Computed values

formula & functional & remark & 0 K thermochemical limit for the reaction [eV] \\
\hline
gas-phase negative ion formation via e⁻ + SiHFClBr → SiHFBr⁻ + Cl & B2GP-PLYP-D3(BJ)//ωB97X-D3(BJ) & not checked against measurements & 2.63 \\